Calculated properties

At the r²SCAN+rVV10 level, La0.5Al0.29Hf0.21O0.87N0.49 glass (remark: a learned potential made the glass) shows a density of 6.291 g/cm³, a Young's modulus of 100 GPa, a mean coordination of the cations of 5.47, a mean bond length of 2.275 Å and a formation energy of -2.81 eV/atom.